First-principles data

- Nb2VO5 (space group P21, No. 4): r2SCAN+U average volume per atom 11.6 Å^3/atom
- Mg7B (space group P-3m1): DFT-r2SCAN average volume per atom 20.0 Å^3/atom
- chalcopyrite MgSiSb2: HSEsol heat of formation -0.10 eV atom⁻¹
- FeCr3TiTe6 (space group R3, No. 146): DFT-r2SCAN average volume per atom 24.1 Å^3/atom
- MgNiPd2 (space group P4/mmm, No. 123), double counting: fixed, bands: r2scan, kelvin: 600: r2SCAN+DMFT at 600 K with a fixed double counting, paramagnetic calculated paramagnetic-phase band gap from dynamical mean-field theory 0.0 eV, largest long-lived local moment along one axis in paramagnetic DMFT 0.41 μ_B, largest equal-time local moment ⟨m_z²⟩^(1/2) from dynamical mean-field theory (DMFT) 0.99 μ_B
- Tb6CrTe2 (space group P-62m), (10-10) surface: DFT-r2SCAN electron work function 3.01 eV
- Bi2Pd4Se7 (space group C2/m, No. 12), non-spin-polarized: r2SCAN+rVV10 average volume per atom 26.0 Å^3/atom
- AlMo3N5 (space group C2/m, No. 12): DFT-r2SCAN heat of formation -0.77 eV atom⁻¹